## Ti$_{5}$ZnGa$_{2}$ (I4/mmm, tetragonal)
MN12-L results
DOS near E$_{F}$ (about ±0.2 eV): 0.847 states/eV per atom

## Ti3Al (Pm-3n), on the lattice of V3Al
GGA-PBEsol results
DOS near E$_{F}$ (about ±0.2 eV): 1.161 states/eV per atom

## VWMoMn (P4$_{2}$/mmc, tetragonal), +0.5% uniaxial strain along [001]
GGA-PBEsol results
DOS near E$_{F}$ (about ±0.2 eV): 0.488 states/eV per atom
strain-induced change in total energy: 0.430 meV atom⁻¹
uniaxial stress σ (positive in tension): 2.150 GPa

## Cu$_{2}$Al$_{3}$ (P$\bar{3}$m1, trigonal), +1.6% biaxial strain in the (10-10) plane, other dimensions held
GGA-PBEsol results
DOS near E$_{F}$ (about ±0.2 eV): 0.288 states/eV per atom
strain-induced change in total energy: 5.692 meV atom⁻¹
average in-plane normal stress (+ tensile, − compressive): 3.879 GPa

## InGaSe$_{2}$Te (Cm, monoclinic)
rev-vdW-DF2 results
DOS near E$_{F}$ (about ±0.2 eV): 0.155 states/eV per atom

## TaNb$_{4}$Ru$_{5}$ (P2/m, monoclinic), at 5 GPa
GGA-PBEsol results
DOS near E$_{F}$ (about ±0.2 eV): 0.655 states/eV per atom

## Ta$_{4}$IrCu$_{3}$ (Pmmm, orthorhombic), +2.25% uniaxial strain along [010]
GGA-PBEsol results
DOS near E$_{F}$ (about ±0.2 eV): 0.725 states/eV per atom
strain-induced change in total energy: 2.372 meV atom⁻¹
uniaxial stress σ (positive in tension): 2.526 GPa

## cubic V$_{3}$Si
DFT-LDA results
DOS near E$_{F}$ (about ±0.2 eV): 1.567 states/eV per atom

## InAl$_{2}$B$_{2}$BiSb$_{4}$ (Imm2, orthorhombic)
GGA-PBEsol results
DOS near E$_{F}$ (about ±0.2 eV): 0.129 states/eV per atom

## Bi3Se4 (R-3m), -2% uniaxial strain along [0001]
r²SCAN+D3(BJ) results
DOS near E$_{F}$ (about ±0.2 eV): 0.378 states/eV per atom
strain-induced change in total energy: 0.835 meV atom⁻¹
uniaxial stress σ (positive in tension): -0.446 GPa

## Ta$_{2}$W$_{3}$Mo$_{2}$ (R$\bar{3}$m, rhombohedral), -1% biaxial strain in the (0001) plane
HSE12s results
DOS near E$_{F}$ (about ±0.2 eV): 0.282 states/eV per atom
strain-induced change in total energy: 4.229 meV atom⁻¹
average in-plane normal stress (+ tensile, − compressive): -4.257 GPa

## MoIrNi (P2$_{1}$/m, monoclinic), -1.5% biaxial strain in the (001) plane
optB88-vdW results
DOS near E$_{F}$ (about ±0.2 eV): 0.739 states/eV per atom

## TiMo$_{2}$Mn (F$\bar{4}$3m, cubic)
vdW-DF-C09 results
DOS near E$_{F}$ (about ±0.2 eV): 0.700 states/eV per atom
average v$_{F}$: 4.173 10⁵ m/s

## ZrCo3Ge2Si2 (Pm)
r²SCAN results
DOS near E$_{F}$ (about ±0.2 eV): 0.607 states/eV per atom

## PbWS$_{2}$Se$_{2}$ (P$\bar{3}$m1, trigonal), on the lattice of SnWS2Se2
r²SCAN+rVV10 results
DOS near E$_{F}$ (about ±0.2 eV): 0.323 states/eV per atom

## Ca$_{2}$Ag (P$\bar{6}$2m, hexagonal)
r²SCAN-L results
remark: doubtful
DOS near E$_{F}$ (about ±0.2 eV): 0.672 states/eV per atom

## CaRhAs (P42/mmc)
DFT-LDA results
DOS near E$_{F}$ (about ±0.2 eV): 0.690 states/eV per atom

## SrBi$_{2}$S$_{6}$ (P$\bar{3}$1m, trigonal)
DFT-LDA results
DOS near E$_{F}$ (about ±0.2 eV): 0.412 states/eV per atom

## Y$_{2}$Zn$_{2}$Pb (P4/mbm, tetragonal)
r²SCAN-L results
remark: doubtful
DOS near E$_{F}$ (about ±0.2 eV): 0.439 states/eV per atom

## WP (P6$_{3}$/mmc, hexagonal)
MS1 results
DOS near E$_{F}$ (about ±0.2 eV): 0.913 states/eV per atom
average v$_{F}$: 4.242 10⁵ m/s
total-energy difference E − E_Pnma: 750.4 meV atom⁻¹

## Y$_{5}$N (R$\bar{3}$m, rhombohedral), -2.25% uniaxial strain along [1-100]
DFT-LDA results
DOS near E$_{F}$ (about ±0.2 eV): 1.071 states/eV per atom

## Ba$_{2}$IrO$_{6}$ (Fm$\bar{3}$m, cubic), +4.5% biaxial strain in the (110) plane
optB86b-vdW results
DOS near E$_{F}$ (about ±0.2 eV): 0.667 states/eV per atom

## Cr$_{8}$Co (I4/mmm, tetragonal), -2.4% uniaxial strain along [100]
GGA-PBEsol results
DOS near E$_{F}$ (about ±0.2 eV): 1.006 states/eV per atom
near-E$_{F}$ spin polarization: 12.91 %
highest spin moment of any atom: 1.260 μB
strain-induced change in total energy: 7.458 meV atom⁻¹
uniaxial stress σ (positive in tension): -8.912 GPa

## VSn (P6/mmm, hexagonal)
vdW-DF results
DOS near E$_{F}$ (about ±0.2 eV): 0.834 states/eV per atom

## AuBiOS (Cmme)
LAK results
DOS near E$_{F}$ (about ±0.2 eV): 0.021 states/eV per atom

## FePdNi (I4mm, tetragonal)
WC results
DOS near E$_{F}$ (about ±0.2 eV): 0.803 states/eV per atom
average v$_{F}$: 3.813 10⁵ m/s
near-E$_{F}$ spin polarization: -56.85 %
highest spin moment of any atom: 2.848 μB

## Fe$_{2}$WCSn (P4/mmm, tetragonal), +2% biaxial strain in the (001) plane, other dimensions held
DFT-LDA results
DOS near E$_{F}$ (about ±0.2 eV): 0.759 states/eV per atom
near-E$_{F}$ spin polarization: -35.67 %
highest spin moment of any atom: 1.600 μB
orbital part of the moment on the most strongly magnetic element: 0.082 μB
strain-induced change in total energy: 11.62 meV atom⁻¹
average in-plane normal stress (+ tensile, − compressive): 8.587 GPa

## Mg2In3 (R-3m), -3% biaxial strain in the (11-20) plane
GAM results
DOS near E$_{F}$ (about ±0.2 eV): 0.384 states/eV per atom

## Cu4Al3Sn3 (P3m1)
LAK results
remark: doubtful
DOS near E$_{F}$ (about ±0.2 eV): 0.250 states/eV per atom

## PdPbS4 (P2/m), on the lattice of PdSnS4
rev-vdW-DF2 results
DOS near E$_{F}$ (about ±0.2 eV): 0.149 states/eV per atom

## Sr$_{2}$Pd$_{3}$CuBi$_{4}$ (P$\bar{4}$m2, tetragonal)
HSE results
DOS near E$_{F}$ (about ±0.2 eV): 0.389 states/eV per atom

## Fe$_{5}$IrSi$_{2}$ (P$\bar{4}$m2, tetragonal)
AM05 results
DOS near E$_{F}$ (about ±0.2 eV): 0.553 states/eV per atom
near-E$_{F}$ spin polarization: -12.70 %
highest spin moment of any atom: 2.626 μB